First-principles data

Within ΔSCF r2SCAN with transition dipole from the orbitals, OV⁰ in 3C-SiC with cap Ge+Ge+Ge at (+1, +1, +1.2)% strain is found to have a radiative recombination lifetime of 34.5 ns.

Within r2SCAN, the diamond NV⁻ colour centre is found to have a radiative recombination lifetime of 22.9 ns and a z-axis Stark dipole moment of 2.55 D.